Computed values

Within DFT (r2SCAN), TlBCl4 (space group P-421c, tetragonal) is found to have a mean atomic volume of 27.7 Å³ per atom.

Mn2RuBr7 (space group C2/m, monoclinic) was studied in r²SCAN+U+rVV10, where its net spin moment equals 0.00 μB per atom.

Cu2TcO4Cl3 (space group P21, monoclinic) was studied in DFT (r2SCAN), where its mass density equals 3.38 g/cc, its formation energy with respect to competing phases equals 38 meV per atom and its cohesive energy equals 3.96 eV per atom.

Mg3BN3 (space group P63/mmc, hexagonal) was studied in the RPA on formation and cohesion (on PBEsol's orbitals), where its formation energy E_f at the RPA level equals -0.98 eV per atom and its cohesive energy in the random-phase approximation equals 4.42 eV per atom.

CsCuBr2 (space group I-42d, tetragonal) was studied in DFT (r2SCAN), where its net spin moment equals 0.00 μB per atom.

Hf3Ni2IrH3 (space group P-1) was studied in DFT (r2SCAN), where its mean atomic volume equals 11.8 Å³ per atom.

Within r²SCAN+U, CrTiSiO5 (space group P-1) (remark: the magnetic order is undecided) is found to have a net spin moment of 0.00 μB per atom.

PtSiS (space group Pca21, orthorhombic) was studied in hybrid DFT (HSE06), where its calculated direct gap Eg^dir equals 2.30 eV.